First-principles data

Q: What does r2SCAN+U give for NiPtO$_3$ (R3c)?
A: The site magnetic moment (max.) is 1.66 Bohr magnetons, the J$_s$ is 0.00 T and the lowest energy among non-FM spin configurations, referenced to FM is -19 meV per magnetic atom.

Task: estimate the r2SCAN result for Fe$_8$Co$_7$Ni (R3m).
Answer: site magnetic moment (max.) 3.03 Bohr magnetons, J$_s$ 2.33 T, magnitude of the spin polarization at the Fermi level 6 % and lowest energy among non-FM spin configurations, referenced to FM 103 meV per magnetic atom

Q: What does r2SCAN give for LiNi$_6$O$_7$ (C2/m)?
A: The site magnetic moment (max.) is 1.57 Bohr magnetons, the J$_s$ is 0.00 T, the magnitude of the spin polarization at the Fermi level is 0.00 % and the lowest energy among non-FM spin configurations, referenced to FM is -75 meV per magnetic atom.

Q: What does r2SCAN give for PdPtF$_6$ (R-3)?
A: The site magnetic moment (max.) is 1.39 Bohr magnetons, the J$_s$ is 0.22 T and the lowest energy among non-FM spin configurations, referenced to FM is 5 meV per magnetic atom.
In the lab, it shows a saturation moment per atom of 0.212 μB (LiSbF6 type, 4.2 K, magnetization vs 1/H).

Q: What does r2SCAN give for Fe$_3$Rh (Fm-3m)?
A: The site magnetic moment (max.) is 3.12 Bohr magnetons, the J$_s$ is 2.22 T, the magnitude of the spin polarization at the Fermi level is 36 % and the lowest energy among non-FM spin configurations, referenced to FM is 231 meV per magnetic atom.
As measured, Fe0.75Rh0.25 (alloy) has a saturation moment per atom of 2.39 μB (0 K).

Task: estimate the r2SCAN result for L12 MnNi$_3$ (Pm-3m).
Answer: site magnetic moment (max.) 3.54 Bohr magnetons, J$_s$ 1.45 T and magnitude of the spin polarization at the Fermi level 30 %
Measurements on it find an ordered moment of 3.18 μB (Cu3Au type, ordered, for Mn, 298 K, neutron diffraction) and a saturation magnetisation of 1 T (L1_2).

Task: estimate the r2SCAN result for Mn$_3$ScO$_6$ (P1).
Answer: site magnetic moment (max.) 3.89 Bohr magnetons, J$_s$ 0.22 T and lowest energy among non-FM spin configurations, referenced to FM -63 meV per magnetic atom

Task: estimate the r2SCAN+U result for nickel(II) dichromate (NiCr$_2$O$_7$) (P2$_1$).
Answer: site magnetic moment (max.) 1.67 Bohr magnetons, J$_s$ 0.00 T and lowest energy among non-FM spin configurations, referenced to FM -2 meV per magnetic atom

Task: estimate the r2SCAN+U result for bismuth iron oxide (BiFeO$_3$) (Pna2$_1$).
Answer: site magnetic moment (max.) 3.76 Bohr magnetons, J$_s$ 0.00 T and lowest energy among non-FM spin configurations, referenced to FM -155 meV per magnetic atom
When BiFeO3 (perovskite, R3c) is measured, the ordered moment is 3.7 μB (for Fe, neutron diffraction). When BiFeO3 (rhombohedral R3c) is measured, the saturation magnetisation is 0.0149 T (film, 298 K, weak ferromagnetism, maximum field 30 kOe, substrate contribution subtracted, magnetic hysteresis loop).

Q: What does r2SCAN+U give for NiGeO$_3$ (C2/c)?
A: The site magnetic moment (max.) is 1.71 Bohr magnetons, the J$_s$ is 0.00 T and the lowest energy among non-FM spin configurations, referenced to FM is -4 meV per magnetic atom.

Task: estimate the r2SCAN result for Sr$_2$CaSbO$_6$ (P2$_1$/c) (remark: the magnetic order is undecided).
Answer: site magnetic moment (max.) 0.20 Bohr magnetons, J$_s$ 0.08 T, magnitude of the spin polarization at the Fermi level 100 % and lowest energy among non-FM spin configurations, referenced to FM 5 meV per magnetic atom

Q: What does r2SCAN give for pyrite iridium(IV) oxide?
A: The site magnetic moment (max.) is 0.28 Bohr magnetons, the J$_s$ is 0.25 T, the magnitude of the spin polarization at the Fermi level is 22 % and the lowest energy among non-FM spin configurations, referenced to FM is 12 meV per magnetic atom.

Task: estimate the r2SCAN+U result for MgVO2 (R-3m).
Answer: site magnetic moment (max.) 2.16 Bohr magnetons, J$_s$ 0.00 T and lowest energy among non-FM spin configurations, referenced to FM -302 meV per magnetic atom

Task: estimate the r2SCAN+U result for Cu$_2$MgMn$_3$O$_8$ (R-3m).
Answer: site magnetic moment (max.) 3.00 Bohr magnetons, J$_s$ 0.74 T, magnitude of the spin polarization at the Fermi level 100 % and lowest energy among non-FM spin configurations, referenced to FM 29.3 meV per magnetic atom
When CuMg0.5Mn1.5O4 (alloy, spinel, Fd-3m) is measured, the saturation moment per atom is 0.546 μB (4.2 K, treated at 700 C in N2, cooled very slowly).

Task: estimate the r2SCAN result for Be$_2$CrTe$_3$ (P4$_2$/mmc).
Answer: site magnetic moment (max.) 3.69 Bohr magnetons, J$_s$ 0.00 T and lowest energy among non-FM spin configurations, referenced to FM -27 meV per magnetic atom

Task: estimate the r2SCAN+U result for CuPt$_2$TiO$_7$ (P2/m).
Answer: site magnetic moment (max.) 0.60 Bohr magnetons, J$_s$ 0.00 T, magnitude of the spin polarization at the Fermi level 49 % and lowest energy among non-FM spin configurations, referenced to FM -49.5 meV per magnetic atom

Q: What does r2SCAN give for FeCo$_3$ (P4/mmm)?
A: The site magnetic moment (max.) is 2.99 Bohr magnetons, the J$_s$ is 2.23 T, the magnitude of the spin polarization at the Fermi level is 69 % and the lowest energy among non-FM spin configurations, referenced to FM is 150 meV per magnetic atom.

Q: What does r2SCAN+U give for V$_2$Si$_4$O$_{11}$ (P1)?
A: The site magnetic moment (max.) is 1.48 Bohr magnetons, the J$_s$ is 0.00 T and the lowest energy among non-FM spin configurations, referenced to FM is -108 meV per magnetic atom.

Q: What does r2SCAN give for InGaVO$_4$ (R3m) (remark: the magnetic order is undecided)?
A: The site magnetic moment (max.) is 1.86 Bohr magnetons, the J$_s$ is 0.00 T, the magnitude of the spin polarization at the Fermi level is 0.00 % and the lowest energy among non-FM spin configurations, referenced to FM is 0.0 meV per magnetic atom.

Q: What does r2SCAN+rVV10 give for CuCdPtTiO6 (P2221)?
A: The site magnetic moment (max.) is 0.59 Bohr magnetons, the J$_s$ is 0.00 T and the lowest energy among non-FM spin configurations, referenced to FM is -11 meV per magnetic atom.

Q: What does r2SCAN+U give for FeAu$_2$CrO$_4$ (R-3m) (remark: the magnetic order is undecided)?
A: The site magnetic moment (max.) is 3.98 Bohr magnetons, the J$_s$ is 0.36 T and the lowest energy among non-FM spin configurations, referenced to FM is -4 meV per magnetic atom.

Q: What does r2SCAN give for CsMoBr4 (R3m)?
A: The site magnetic moment (max.) is 2.07 Bohr magnetons and the J$_s$ is 0.00 T.

Task: estimate the r2SCAN result for CoO2 (P42/mnm).
Answer: site magnetic moment (max.) 0.55 Bohr magnetons, J$_s$ 0.46 T, magnitude of the spin polarization at the Fermi level 98 % and lowest energy among non-FM spin configurations, referenced to FM 66 meV per magnetic atom

Q: What does r2SCAN+U give for Na$_2$MgMnF$_6$ (P2$_1$/c) (remark: the magnetic order is undecided)?
A: The site magnetic moment (max.) is 4.25 Bohr magnetons, the J$_s$ is 0.49 T and the lowest energy among non-FM spin configurations, referenced to FM is 0.0 meV per magnetic atom.

Q: What does r2SCAN give for Mn3Co3Ge2Si (P-62m)?
A: The site magnetic moment (max.) is 3.50 Bohr magnetons, the J$_s$ is 1.42 T, the magnitude of the spin polarization at the Fermi level is 62 % and the lowest energy among non-FM spin configurations, referenced to FM is 110 meV per magnetic atom.

Q: What does r2SCAN+U give for NiPd$_3$O$_4$ (Pmmm)?
A: The site magnetic moment (max.) is 1.60 Bohr magnetons, the J$_s$ is 0.00 T, the magnitude of the spin polarization at the Fermi level is 0.00 % and the lowest energy among non-FM spin configurations, referenced to FM is -30.4 meV per magnetic atom.

Q: What does HSE06 give for AgScV$_2$Te$_4$ (P2$_1$/m)?
A: The site magnetic moment (max.) is 2.64 Bohr magnetons, the J$_s$ is 0.00 T and the lowest energy among non-FM spin configurations, referenced to FM is -77 meV per magnetic atom.

Task: estimate the r2SCAN+U result for Mn3Ta6O11 (P-3m1) (remark: the magnetic order is undecided).
Answer: site magnetic moment (max.) 4.21 Bohr magnetons, J$_s$ 0.00 T and lowest energy among non-FM spin configurations, referenced to FM -29 meV per magnetic atom

Q: What does r2SCAN give for MgMnV(BO$_3$)$_2$ (P2/m)?
A: The site magnetic moment (max.) is 4.17 Bohr magnetons, the J$_s$ is 0.00 T and the lowest energy among non-FM spin configurations, referenced to FM is -67.2 meV per magnetic atom.

Task: estimate the r2SCAN+U result for PbFe$_2$O$_4$ (P2$_1$).
Answer: site magnetic moment (max.) 3.70 Bohr magnetons, J$_s$ 0.00 T and lowest energy among non-FM spin configurations, referenced to FM -288.5 meV per magnetic atom

Q: What does r2SCAN+U give for nickel(II) chromate (NiCrO$_4$) (Cmcm)?
A: The site magnetic moment (max.) is 1.67 Bohr magnetons, the J$_s$ is 0.00 T and the lowest energy among non-FM spin configurations, referenced to FM is -6 meV per magnetic atom.

Task: estimate the r2SCAN+U result for orthorhombic CaVO3 (Pnma).
Answer: site magnetic moment (max.) 0.75 Bohr magnetons, J$_s$ 0.00 T and lowest energy among non-FM spin configurations, referenced to FM -35 meV per magnetic atom